## bare (0001) surface of α-Al2O3, surface Al atom (bonded to 5 O; 0.6 Å below the adsorbate-free surface's top heavy atom) beside reacted ZnMe2 (split into CH3Zn (on O) and CH3 (on Al)), coverage 0.73 per nm²
HSE06 ΔSCF on r2SCAN+rVV10 geometries results
remark: its lab check passed, but had no case like this; its calibration, in a metal, may not carry over; other products may be lower
aluminum 2p3/2 ionisation energy referred to the adsorbate-free surface's vacuum level after calibration against a single measured line: 78.42 eV

## clean RuAl(110), surface Al atom (bonded to 6 Ru and Al, and to F of the adsorbate; 0.1 Å above the adsorbate-free surface's top heavy atom) beside reacted WF6 (split into F4W (on Al and Ru) and 2 × F (on Al and Ru)), coverage 1.00 per nm²
RPBE ΔSCF on r2SCAN+rVV10 geometries results
remark: its lab check passed, but had no case like this; its calibration, in a metal, may not carry over; other products may be lower
Al 2p3/2 BE (vs. EF, one-point calibration to experiment): 72.51 eV

## bare NiAl(110), surface Al atom (bonded to 6 Ni and 2 Al, and to F and N of the adsorbate; 0.3 Å above the adsorbate-free surface's top heavy atom) beside reacted NF3 (split into N (on Al and Ni) and 3 × F (on Al)), coverage 1.08 per nm²
r2SCAN ΔSCF on r2SCAN+rVV10 geometries results
remark: its lab check passed, but had no case like this; its calibration, in a metal, may not carry over; other products may be lower
Al 2p3/2 BE (vs. EF, one-point calibration to experiment): 73.14 eV

## adsorbate-free Al(111), surface Al atom (bonded to 9 Al, and to S of the adsorbate; 0.2 Å above the adsorbate-free surface's top heavy atom) beside intact adsorbed EtSH, coverage 0.91 per nm²
r2SCAN ΔSCF on r2SCAN+rVV10 geometries results
remark: its lab check passed, but had no case like this
Al 2p3/2 BE (vs. EF, one-point calibration to experiment): 72.97 eV
XPS chemical shift of Al 2p3/2 from the substrate component: 0.32 eV
initial-state component of the Al 2p3/2 binding energy shift with respect to the substrate line: 0.35 eV
final-state relaxation term in BE(Al 2p3/2) − BE(substrate Al 2p3/2): -0.03 eV

## clean AlN(10-10), surface Al atom (bonded to 3 N, and to O of the adsorbate; 0.1 Å above the adsorbate-free surface's top heavy atom) beside reacted H2O (split into OH (on Al) and H (on N)), coverage 1.08 per nm²
r2SCAN ΔSCF on r2SCAN+rVV10 geometries results
remark: its lab check passed, but had no case like this; its calibration, in a metal, may not carry over; other products may be lower
aluminum 2p3/2 ionisation energy referred to the adsorbate-free surface's vacuum level after calibration against a single measured line: 77.83 eV

## α-cristobalite SiO2(101) with 4.9 single silanols per nm², Al atom (in C4H10AlO4; bonded to 2 O, and to 2 O of the surface) of the adsorbed product of the step O-AlMe(OiPr)* + O3 → O-Al(OiPr)(OOOMe)* (earlier: AlMe2(OiPr) monomer binds at O-H and loses Me as CH4), coverage 0.61 per nm²
PBEsol ΔSCF on r2SCAN+rVV10 geometries results
remark: its lab check passed, but had no case like this; its calibration, in a metal, may not carry over; the product may have lower forms
aluminum 2p3/2 ionisation energy referred to the adsorbate-free surface's vacuum level after calibration against a single measured line: 80.08 eV